With PBEsol, we obtain for scandium indium gallium nitride (ScIn3Ga4N8) (P1, triclinic) a volume per atom of 13.2 Å³/atom.
With vdW-DF-C09, we obtain for a (110) surface slab of BP (ca. 11 Å thick, outermost phosphorus exchanged for nitrogen) an electron affinity χ of 4.72 eV.
Calculations on WMo3S8 (Cm) with r2SCAN+D3(BJ) yield an a of 10.99 angstrom, a b lattice parameter of 6.344 angstrom, a lattice parameter c of 6.413 angstrom, a density of 5.644 g/cm³, an avg. NN distance r_NN of 2.399 angstrom and a β (conventional cell) of 106.6 deg.
With LDA, we obtain for Y2PN (P4/mmm, tetragonal) a volume per atom of 17.9 Å³/atom.
Calculations on the (0001) facet of FeCo2 intermetallic (P-3m1, trigonal) (6.2 Å thick film) with PBEsol yield an average DOS within approximately ±0.2 eV of the Fermi level of 1.140 states/eV per atom, a spin polarisation of the electronic states near the Fermi level of -72.59 % and a highest spin magnetic moment among all atomic sites of 2.576 μ_B.
Calculations on the (001) facet of rock salt PbSe (18.6 Å thick film) with SCAN yield an ionisation energy of 4.75 eV.
With rev-vdW-DF2, we obtain for a gallium dopant on a silicon site (Ga_Si) (next to 2 Al, 2 Si and 8 Ti) in titanium aluminum silicide (Ti4AlSi3) (I4/mmm, tetragonal) (1-in-12 replacement) an average DOS within approximately ±0.4 eV of the Fermi level of 0.624 states/eV per atom.
With PET-OMat-S (machine-learned potential), we obtain for a neutral vacant cobalt site (Vac_Co) in Fe6CoPt intermetallic (P4/mmm, tetragonal) (pure-element reservoirs, 32-atom supercell) a formation enthalpy of 1.84 eV.
With PW91, we obtain for the (110) facet of W (6.7 Å thick film) an electron work function of 4.94 eV. In experiments on it, the work function is 5.25 eV ((110) face, clean surface before Cs exposure).
Calculations on neutral interstitial selenium (Se_i) in ordered CuSe0.5Te0.5 (Pmm2, orthorhombic) (32-atom supercell) with PBE+D3(BJ) yield an average DOS within approximately ±0.4 eV of the Fermi level of 0.342 states/eV per atom.
With PBEsol, we obtain for the (001) facet of palladium nickel silicide (PdNiSi2) (P21/m, monoclinic) (17.5 Å thick film) a calculated energy gap of 0.00 eV.
Calculations on a neutral vacant gallium site (Vac_Ga) (next to 8 Ga, 3 Nb and 1 Ta) in ordered Ta0.5Nb0.5Ga3 (C2/m, monoclinic) (pure-element reservoirs, 24-atom supercell) with MACE-MPA-0 (machine-learned potential) yield a formation enthalpy of 1.05 eV.
With PBEsol, we obtain for the (100) facet of Si5C (Imm2, orthorhombic) (3.5 Å thick film) an ionisation energy of 5.21 eV.
With PBE+D3, we obtain for a (100) surface slab of BaHCl (ca. 9 Å thick, outermost barium exchanged for calcium) an electron affinity χ of 2.11 eV.
With LDA, we obtain for Ge2SnN4 (R3m, rhombohedral) a volume per atom of 10.7 Å³/atom.
Calculations on ordered Sn0.5Si0.5C (P63mc, hexagonal) with PBE+D3(BJ) (remark: doubtful: it includes the strain energy of another functional's geometry) yield an E_form of 0.37 eV per atom.
Calculations on a neutral vacant selenium site (Vac_Se) (site 3 of 3) in ordered CdS0.5Se0.5 (P3m1, trigonal) (pure-element reservoirs, 36-atom supercell) with PBEsol yield a formation enthalpy of 2.62 eV.
Calculations on SnGeSi2C4 (Pm, monoclinic) with HSE06@PBE yield a calculated energy gap of 1.75 eV.
Calculations on the (100) facet of stishovite (SiO2) (P42/mnm, tetragonal) (6.4 Å thick film) with r2SCAN+D3(BJ) yield an ionisation energy of 9.16 eV. In experiments on SiO2 (amorphous), the ionisation energy is 9.4 eV.
With LDA, we obtain for the (110) facet of In2Si2O7 (C2/m, monoclinic) (15.4 Å thick film) a γ_surf of 1.11 J m⁻².
With r2SCAN+SOC, we obtain for a niobium dopant on a tantalum site (Nb_Ta) in TaWMo intermetallic (I4mm, tetragonal) (1-in-9 replacement) an average DOS within approximately ±0.4 eV of the Fermi level of 0.414 states/eV per atom.
Calculations on the (110) facet of chalcopyrite CuAlSe2 (5.9 Å thick film) with HSE03 yield a calculated energy gap of 1.31 eV. Measurements on bulk CuAlSe2 (I-42d) find a band gap of 2.6 eV.
Calculations on Mg2SnGe5O8 (Pm, monoclinic) with PBE (remark: doubtful: it includes the strain energy of another functional's geometry) yield an enthalpy of mixing ΔH_mix from the P21/m end members MgSn3O4 and MgGe3O4 of 0.599 meV per atom.
With WC, we obtain for niobium phosphide (NbP) (P-6m2, hexagonal) an average DOS within approximately ±0.4 eV of the Fermi level of 0.309 states/eV per atom.
With LDA, we obtain for a two-dimensional structure of ordered AlSe0.5S0.5 (P3m1, trigonal) (thickness 1 layer) a calculated minimum direct band gap of 2.612 eV.
Calculations on the (110) facet of cubic InN (14.3 Å thick film) with rSCAN yield a calculated minimum direct band gap of 0.416 eV. In experiments on bulk InN (zincblende, F-43m), the band gap is 0.61 eV (direct).
Calculations on the (100) surface of NiCuAl2 (Imm2) (6.9 Å film) with PBEsol yield a γ_surf of 1.61 J m⁻².
Calculations on a two-dimensional structure of Sr2CuO2I2 with r2SCAN yield an average DOS within approximately ±0.4 eV of the Fermi level of 0.142 states/eV per atom.
Calculations on ordered W0.5Mo0.5N (P-6m2, hexagonal) (at a (0001) biaxial strain of +1%) with PW91 yield an average DOS within approximately ±0.4 eV of the Fermi level of 0.580 states/eV per atom.
With PBEsol, we obtain for Ge substituting for Ga (site 4 of 4) in InGa2N3 (P3m1) (25% Ge) an a of 3.312 angstrom, a lattice parameter c of 16.28 angstrom, an avg. dopant–NN distance (4 neighbors) of 1.968 angstrom and a volume change per atom of 1.529 %.
Calculations on neutral interstitial silicon (Si_i) in ordered Sn0.25Si0.25Ge0.5 (Pm, monoclinic) (24-atom supercell) with r2SCAN yield a max. displacement of host atoms of 2.117 angstrom.
With PBE, we obtain for Ba2PbAs2O8 (P1, triclinic) an electron effective mass of 0.39 m₀.